DFT results

Crystal; Symmetry; Case; Theory; Remark; Result; measured
rhombohedral ScInO3; R32; neutral native In interstitial (In(i)), 40-atom cell; LDA; -; "calculated largest Eg near the Fermi energy 1.875 eV; calculated ε(lowest unoccupied) − ε(highest occupied) 0.000 eV"; -
chalcopyrite MgSiN2; -; (110)-oriented surface, 8.2 Å film; HSE06@PBE; -; electron affinity (EA) 2.46 eV; -
cubic Fe; Fm-3m; (001)-oriented surface, 15.3 Å film; r2SCAN; doubtful: it includes the strain energy of another functional's geometry; specific surface energy 3.73 J/m²; Fe (phase not stated): mean surface energy 2 J/m² (at elevated temperature)
LiNbO3-type ZnGeO3; R3c; -; PBEsol; -; E_f -1.62 eV/atom; -
tetragonal ordered Sr0.5Ca0.5; P4/mmm; -; PBE; doubtful; direction-averaged Drude plasma frequency 2.919 eV; -
rhombohedral PbSnSTe; R3m; neutral Te vacancy (VTe), 28-atom cell; PBE; doubtful; "net spin magnetic moment per cell 0.328 Bohr magnetons; largest single-site spin moment (m_max) 0.016 Bohr magnetons"; -
monoclinic ordered Mg0.75Zn0.25O; P21/m; O-site P (PO) (next to 3 Mg and 3 Zn), 1 in 16; vdW-DF-C09; doubtful: it includes the strain energy of another functional's geometry; substitutional energy 7.69 eV; -
Bi3SbTe6; -; neutral Te vacancy (site 5 of 6) in a sheet, 20-atom cell; PBEsol; -; "vertical distance between the top and bottom atoms 7.406 Å; avg. 1NN radial relaxation around the defect (+ outward, − inward) -0.076 Å; displacement d_max of the most displaced host atom 0.183 Å"; -
epsilon-Ti2N; P42/mnm; (100) surface, 7.4 Å film; PBEsol; -; electron work function 2.48 eV; -
antifluorite K2Se; Fm-3m; -; r2SCAN; -; "polycrystalline shear modulus in the Voigt-Reuss-Hill approximation 8.65 GPa; Young's modulus E in the Hill approximation 22.34 GPa; second-order elastic constant C11 30.66 GPa; second-order elastic constant C12 11.39 GPa; second-order elastic constant C44 8.05 GPa; Poisson's ratio (Voigt–Reuss–Hill average) 0.291"; -
monoclinic ZrSnS2Se2; Pm; -; HSE06; -; calculated energy band gap 0.26 eV; -
TiNbSi4; Pmma; -; PET-MAD-S 1.6 (machine-learned potential); -; volume per atom 14.4 A^3/atom; -